First-principles data

Y4Rh3Pd (space group P4/mmm, No. 123), neutral antisite Pd on the Rh sublattice (site 2 of 3), 32-atom supercell, elemental reference states
functional: r2SCAN
ΔEf: 0.0 eV

Ga3Al4P6As (space group R3m, No. 160), neutral Cu interstitial defect, 56-atom supercell, elemental reference states
functional: PBEsol
ΔEf: 1.6 eV

Mg6GaSn (space group P4/mmm, No. 123), neutral antisite Ga on the Mg sublattice (next to 8 Mg and 4 Sn), 32-atom supercell, elemental reference states
functional: r2SCAN+D3(BJ)
ΔEf: 0.3 eV

ordered Mg0.125Cd0.125Zn0.75S (space group P-42m, No. 111), neutral antisite Zn on the S sublattice (next to 1 Mg and 3 Zn), 32-atom supercell, elemental reference states
functional: r2SCAN
ΔEf: 5.3 eV

ordered Ge0.5625Si0.4375 (space group Pmm2, No. 25), neutral Ge vacancy (site 6 of 9), 32-atom supercell, Ge-rich conditions
functional: r2SCAN
remark: doubtful: a label or description may not fit the structure that was computed
ΔEf: 2.9 eV

Sb6STe8, neutral Te vacancy (site 2 of 3) in a sheet, 30-atom supercell, elemental reference states
functional: r2SCAN
ΔEf: 1.2 eV

TiMn2Al (space group Fm-3m), neutral Ti vacancy, 32-atom cell, from the pure elements
functional: r2SCAN+rVV10
remark: doubtful
ΔEf: 2.4 eV

Hf2Zr2N3 (space group P-1), neutral Zr vacancy, 28-atom cell, from the pure elements
functional: HSE06
remark: doubtful: it includes the strain energy of another functional's geometry
ΔEf: 3.1 eV

Cd5HgS3Se3 (space group P3m1, No. 156), neutral Se vacancy (next to 1 Cd and 3 Hg), 48-atom supercell, elemental reference states
functional: PET-OMAD-S (machine-learned potential)
ΔEf: 1.8 eV

ordered Hf0.25Ti0.75Ge0.5Si1.5 (space group C2, No. 5), neutral Si vacancy (next to 4 Ge, 1 Hf, 5 Si and 4 Ti), 36-atom supercell, elemental reference states
functional: r2SCAN
ΔEf: 2.2 eV

Cd3ZnSe2Te2 (space group R3m), neutral Se vacancy (site 1 of 2), 32-atom cell, from the pure elements
functional: PBEsol
ΔEf: 2.9 eV

YScAuAg (space group F-43m, No. 216), neutral antisite Sc on the Au sublattice, 32-atom supercell, elemental reference states
functional: HSE06
remark: doubtful: it includes the strain energy of another functional's geometry
ΔEf: 2.5 eV

HgO (space group C2/c), neutral Hg vacancy, 36-atom cell, Hg-rich
functional: r2SCAN+D3(BJ)
ΔEf: 2.5 eV

Y4Sc3InN8 (space group R3m), neutral Cu interstitial, 48-atom cell, from the pure elements
functional: PBEsol
ΔEf: 3.7 eV

ordered Hf0.5Zr0.5V2 (space group F-43m, No. 216), neutral vanadium vacancy, 24-atom supercell, elemental reference states
functional: r2SCAN
ΔEf: 1.9 eV

Sr3Mg9Zn2 (space group Immm, No. 71), neutral Sr vacancy (17-fold site), 42-atom supercell, elemental reference states
functional: r2SCAN
remark: doubtful
ΔEf: 1.5 eV

ZrPt2Si2 (space group P4/nmm, No. 129), neutral antisite Zr on the Pt sublattice (5-fold site), 40-atom supercell, elemental reference states
functional: PBEsol
ΔEf: 3.2 eV

ordered Ta0.25Nb0.75W0.75Mo0.25 (space group R3m, No. 160), neutral Nb vacancy (next to 3 Mo, 6 Nb, 1 Ta and 4 W), 32-atom supercell, elemental reference states
functional: PBEsol
ΔEf: 4.0 eV

MoSi7C8 (space group I-4m2, No. 119), neutral antisite C on the Si sublattice (site 2 of 2), 32-atom supercell, elemental reference states
functional: r2SCAN
ΔEf: 4.6 eV

Hf6Zr2CN7 (space group Pmmm), neutral Hf vacancy (site 1 of 4), 32-atom cell, from the pure elements
functional: PET-OMAD-S (machine-learned potential)
ΔEf: 2.9 eV

ZrTiSe3Te (space group P3m1), neutral Te-on-Ti antisite, 54-atom cell, from the pure elements
functional: rVV10
ΔEf: 3.3 eV

Ti6Ir7Al16 (space group Fm-3m, No. 225), neutral Ir vacancy (site 1 of 2), 29-atom supercell, elemental reference states
functional: MS-B86bl
remark: doubtful: it includes the strain energy of another functional's geometry
ΔEf: 2.9 eV

Pt2CuZn (space group R-3m, No. 166), neutral Zn vacancy, 36-atom supercell, elemental reference states
functional: BEEF-vdW
remark: doubtful: it includes the strain energy of another functional's geometry
ΔEf: 0.6 eV

Au2AgCuIn2 (space group P-4m2, No. 115), neutral antisite Au on the Ag sublattice, 24-atom supercell, elemental reference states
functional: r2SCAN+SOC
remark: doubtful: it includes the strain energy of another functional's geometry
ΔEf: -0.2 eV